DFT results

Ca5Pb3 (space group #193), (10-11) facet, t_film = 10.4 Å | DFT (PBEsol) | calculated band gap: 0.00 eV
TiCo, film, in (001) orientation,, ≈8-Å-thick layer | HSE12 | work function: 4.53 eV
Pd2AgB (space group #160), neutral N interstitial defect, periodic cell with 28 atoms | BEEF-vdW | density of states within about 0.4 eV of the Fermi level: 0.251 states/eV per atom
Mg5Y (space group #123), (101) facet, t_film = 10.0 Å | DFT-LDA | density of states within about 0.2 eV of the Fermi level: 0.824 states/eV per atom
BaCu2Ga5 (space group Immm), (010) surface, 17.7 Å film | DFT (PBEsol) | work function: 4.02 eV
Tl2ReCl2Br4 (space group #12), (110) facet, t_film = 5.7 Å | r2SCAN meta-GGA (remark: not the ground state) | net moment: 0.33 μB per atom
Ta6SnPb (space group #210) | r2SCAN meta-GGA | energy of formation: 0.06 eV per atom
Au2Cu8Ge (space group #12) | DFT (PBEsol) | energy of formation: 0.03 eV per atom
ilmenite-type ZnSiO3, (11-20) facet, t_film = 4.8 Å | HSE06 hybrid DFT | surface energy: 1.14 J/m²
Hf3TiS4Se4 (space group #8), 2D form, N = 2 layers | HSE03 | calculated smallest direct gap: 0.837 eV | hole mass (harmonic mean over directions): 0.193 m_e
U3Ga5 (space group Cmmm) | BEEF-vdW | density of states within about 0.4 eV of the Fermi level: 1.743 states/eV per atom | shear modulus (Hill average): 50.35 GPa | Young's modulus (Hill average): 129.6 GPa | Poisson's ratio (Hill average): 0.287
ZrRuFeSn (space group #216), (110) facet, t_film = 8.9 Å | r2SCAN meta-GGA | surface energy: 1.70 J/m²
HfFeRhAl, (110) film, about 9 Å thick, with In for the outermost Al | HSE06 hybrid DFT | net moment: 0.26 μB per atom
Mg5Zn4 (space group #139), (100) facet, t_film = 4.4 Å | r2SCAN meta-GGA | surface energy: 0.85 J/m²
CaIrP (space group #109) | SevenNet-l3i5 (machine-learned potential) (remark: without LO-TO splitting) | top optical phonon: 334 cm⁻¹
Ba2SrTaO6 (space group #14) | r²SCAN+SOC | density of states within about 0.4 eV of the Fermi level: 0.988 states/eV per atom
ZrO2 (space group #12), (010) facet, t_film = 16.3 Å | r2SCAN meta-GGA | ionization potential: 6.70 eV
Ru3Te8 (space group #148), neutral O interstitial defect, Ru-rich environment, 33 atoms per supercell | r2SCAN meta-GGA | defect formation energy: -0.66 eV
HfZr2Pt4Sb4 (space group I-42m) | HSE06 hybrid DFT | calculated widest gap near the Fermi level: 1.270 eV | calculated gap between filled and empty levels: 1.270 eV
Ag2Cu3Al8 (space group #65), (110) facet, t_film = 20.5 Å | DFT (PBEsol) | density of states within about 0.2 eV of the Fermi level: 0.279 states/eV per atom
SnGe3S4Se4 (space group #16) | r²SCAN+D3(BJ) | density: 3.799 g/cm³ | mean distance to the nearest neighbour: 2.319 Å | lattice constant a: 6.011 Å | lattice constant b: 6.080 Å | lattice constant c: 9.336 Å | mean distance from Sn to its 4 nearest neighbours: 2.520 Å
NbTi2Si2C5 (space group P3m1), Ga substituting for Si (site 1 of 2), 1 in 8 | TASK | density of states within about 0.4 eV of the Fermi level: 0.265 states/eV per atom
moncheite (PtTe2), Ti-on-Pt substitution, 25% Ti substitution | DFT-LDA (remark: doubtful: the average over energy may be far from the value at the Fermi level itself, and can even change the other way) | density of states within about 0.4 eV of the Fermi level: 0.421 states/eV per atom
HfSi2, film, in (0001) orientation,, ≈11 Å thick, Hf → Nb substitution at the outermost Hf sites | DFT (PBEsol) | density of states within about 0.2 eV of the Fermi level: 0.635 states/eV per atom
YF3 (space group #165), neutral F vacancy (next to 6 F and 3 Y), F-rich environment, 24 atoms per supercell | optPBE-vdW | defect formation energy: 6.33 eV
HfTaSe2Te2 (space group #8), 2D form, N = 2 layers | r²SCAN+D3(BJ) | cleavage energy: 0.44 J/m²
Ba4TeSe3S4 (space group #8) | rev-vdW-DF2 | mean electron mass: 0.67 electron masses
Y4BiTe3 (space group #139), (100) facet, t_film = 6.1 Å | DFT (PBEsol) | surface energy: 0.39 J/m²
Fe7Co (space group #69) | r2SCAN meta-GGA (remark: doubtful: it relaxed to a cell whose proportions differ from the given one's by over 8%) | density of states within about 0.2 eV of the Fermi level: 0.587 states/eV per atom | spin polarisation near the Fermi level: -54.97 % | largest spin moment on one atom: 2.895 μB
C40 NbSi2 (space group P6222), (0001) surface, 13.1 Å film | r2SCAN meta-GGA | surface energy: 2.40 J/m²
Ga8Te3Se4S (space group #1), As-on-Te substitution (site 1 of 3), sublattice concentration 1/6 | r²SCAN+D3(BJ) (remark: doubtful: it includes the strain energy of another functional's geometry) | substitution energy: 0.86 eV
BaMgGa3 (space group #119), (100) facet, t_film = 6.8 Å | r2SCAN meta-GGA | density of states within about 0.2 eV of the Fermi level: 0.679 states/eV per atom